Calculated properties

Calculations on MoCaSr2O6 (P2_1/c) with derived from the RPA on formation and cohesion (on PBEsol's orbitals) yield a ΔEf per O atom (RPA) of -4.72 eV.
Calculations on Ba3CaNb2O9 (P-3m1) with derived from the RPA on formation and cohesion (on PBEsol's orbitals) yield a ΔEf per O atom (RPA) of -5.29 eV.
Calculations on K2NiF4-type Ca2GeO4 (I4/mmm) with derived from the RPA on formation and cohesion (on PBEsol's orbitals) yield a ΔEf per O atom (RPA) of -4.70 eV.